Simulation summary

Ge1 N2 O1 Si1 (No. 4) by DFT (PBEsol) (remark: doubtful: it includes the strain energy of another functional's geometry) → energy of mixing ΔE_mix (reference states: Si2N2O and Ge2N2O, both in space group Cmc21) 3.416 meV/atom
SiGe3N4O2 (P1) by DFT-LDA (remark: doubtful: it includes the strain energy of another functional's geometry) → energy of mixing ΔE_mix (reference states: Si2N2O and Ge2N2O, both in space group Cmc21) 1.562 meV/atom